With SevenNet-l3i5 (machine-learned potential), we obtain for a free-standing 2D crystal of Sb2SeTe2 (ε_biax = +1% in plane) a strain energy per atom of 1.067 meV/atom and a mean in-plane 2D stress (positive = tensile) of 0.544 N/m.
Calculations on tetragonal perovskite BTO ((100) plane strained biaxially by +2.4%) with PBEsol yield a strain energy per atom of 9.882 meV/atom and an average in-plane stress (σ_xx + σ_yy)/2 (tensile > 0) of 4.823 GPa.
With r2SCAN, we obtain for cadmium telluride (uniaxially strained by -0.8% along [001]) a strain energy per atom of 0.163 meV/atom and an applied uniaxial stress (σ > 0 for tension) of -0.184 GPa.
With EDIP (force field), we obtain for 14H-silicon carbide (uniaxially strained by +0.8% along [1-100]) a strain energy per atom of 0.786 meV/atom and an applied uniaxial stress (σ > 0 for tension) of 3.028 GPa.